Simulation summary

| crystal | symmetry | system | method | remark | relative enthalpy ΔH vs. the P63/m polymorph [meV atom⁻¹] |
|---|---|---|---|---|---|
| Sn3Sb4 | I-43d | at p = 3 GPa | r2SCAN | doubtful: it includes the strain energy of another functional's geometry | -67.28 |